r²SCAN run on CaSbO2Cl in P21/m, no. 11 finished: calculated band gap Eg = 3.75 eV